First-principles data

We ran r²SCAN+rVV10 on 1T-ZrSe2 and found that its energy of a vacancy of Se in a face is 3.35 eV.

When AsSe2 [C2] is calculated with r²SCAN+D4, the energy of a vacancy of Se in a face is 0.73 eV.

We ran r²SCAN+rVV10 on AgCd2AlSe4 [I-42m] and found that its energy of a vacancy of Se in a face is 1.63 eV.

When Ge4Se9 [Pca21] is calculated with r²SCAN+D4, the energy of a vacancy of Se in a face is -0.04 eV.